Simulation summary

When a freestanding 1.02-nm-diameter nanowire oriented along the [010] direction of titanium monosilicide (TiSi) (Pnma, no. 62) (20 atoms per unit cell, composition Ti10Si10, T = 300 K, transport along the wire axis, projected onto atomic spheres) is calculated with DFT-r2SCAN (remark: magnetic here, unlike the bulk, perhaps spuriously; another spin state competes), the ballistic conductance fraction at undercoordinated sites is 78.0 %. When a freestanding 0.97-nm-diameter nanowire oriented along the [2-1-10] direction of rhenium (Re) (P6_3/mmc, no. 194) (14 atoms/cell, 300 K, I ∥ wire axis, site-projected within atomic spheres) is calculated with DFT-r2SCAN, the ballistic conductance fraction at undercoordinated sites is 83.0 %.